DFT results

- CaWO4 (C2/c), Nb substituting for W, 1 in 4: optPBE-vdW total magnetization of the cell 1 Bohr magnetons, largest atomic spin magnetic moment 0.143 Bohr magnetons
- Ag₂ThBa₂Se₅ (C2/m, No. 12), La replacing Ba (La_Ba), sublattice concentration 1/6: r2SCAN (remark: doubtful) total magnetization of the cell 0.500 Bohr magnetons, largest atomic spin magnetic moment 0.075 Bohr magnetons
- AlCoMn₂ (F4̄3m, No. 216), vanadium replacing Mn (next to 4 Co and 4 Mn), sublattice concentration 1/16: r2SCAN (remark: doubtful) total magnetization of the cell 62 Bohr magnetons, largest atomic spin magnetic moment 3.768 Bohr magnetons
- Pb₆S₅Te (P3̄m1, No. 164), Bi replacing S (Bi_S) (site 2 of 3), sublattice concentration 1/15: PBEsol0 (remark: doubtful) total magnetization of the cell 0.500 Bohr magnetons, largest atomic spin magnetic moment 0.062 Bohr magnetons
- GaAl2BAs4 (R3m), neutral Al-on-As antisite (next to 1 Al and 3 B), 32-atom cell: LDA (remark: doubtful: the moment doesn't fit the electron count, so bands are partly filled on this k-mesh) total magnetization of the cell 0.899 Bohr magnetons, largest atomic spin magnetic moment 0.171 Bohr magnetons
- GeCu2O4 (C2/c), Pb substituting for Ge, 1 in 4: BLYP total magnetization of the cell 0.001 Bohr magnetons, largest atomic spin magnetic moment 0.547 Bohr magnetons
- beta-magnesium molybdate (C2/m, No. 12), vanadium replacing Mo (site 2 of 2), sublattice concentration 1/4: WC total magnetization of the cell 1 Bohr magnetons, largest atomic spin magnetic moment 0.423 Bohr magnetons
- CoScCs₂Br₆ (P3̄m1, No. 164), neutral Cs vacancy (V_Cs), periodic cell with 30 atoms: AM05 total magnetization of the cell 7 Bohr magnetons, largest atomic spin magnetic moment 2.084 Bohr magnetons
- Zn₂HgCd₃S₆ (P3m1, No. 156), N replacing S (N_S) (site 5 of 6), sublattice concentration 1/18: r2SCAN+rVV10 (remark: doubtful) total magnetization of the cell 0.353 Bohr magnetons, largest atomic spin magnetic moment 0.048 Bohr magnetons
- HfZr2S4Se2 (P-3m1), Br substituting for Se, 1 in 8: v2-sregTM (remark: doubtful) total magnetization of the cell 0.464 Bohr magnetons, largest atomic spin magnetic moment 0.026 Bohr magnetons
- ordered Sn₀.₇₅Ge₀.₂₅S₀.₇₅Se₁.₂₅ (Pm, No. 6), Ta replacing Sn (Ta_Sn) (next to 2 S and 4 Se), sublattice concentration 1/6: TASK (remark: doubtful: the moment doesn't fit the electron count, so bands are partly filled on this k-mesh) total magnetization of the cell 0.550 Bohr magnetons, largest atomic spin magnetic moment 0.256 Bohr magnetons
- L12 SnPd₃, Mn replacing Pd (Mn_Pd), sublattice concentration 1/24: r2SCAN+rVV10 (remark: doubtful: the moment doesn't fit the electron count, so bands are partly filled on this k-mesh) total magnetization of the cell 4.111 Bohr magnetons, largest atomic spin magnetic moment 4.218 Bohr magnetons